First-principles data

Within r²SCAN, ruthenium at the rhodium position ($\mathrm{Ru_{Rh}}$) in Cu1 Ge1 Rh2 in Fm$\bar{3}$m (substituted fraction x = 1/16) is found to have a cell length a of 5.932 Å, an average bond length at the dopant site (8 nearest neighbors) of 2.559 Å and an atomic volume change ΔΩ/Ω$_{0}$ of -0.027 %.

Mg6 S8 Zr1 in I4/mmm was studied in r²SCAN, where its cell length a equals 7.369 Å and its length of lattice vector c equals 10.42 Å.

Within r²SCAN, zinc at the gallium position ($\mathrm{Zn_{Ga}}$) (site 2 of 3) in Cu1 Ga8 Mg2 in Cmmm (substituted fraction x = 1/24) is found to have a cell length a of 5.892 Å, a b of 5.910 Å, a length of lattice vector c of 10.88 Å, an average bond length at the dopant site (12 nearest neighbors) of 2.892 Å and an atomic volume change ΔΩ/Ω$_{0}$ of -0.593 %.

K2 O6 Ta1 Zr1 in Fm$\bar{3}$m was studied in r²SCAN, where its cell length a equals 8.174 Å.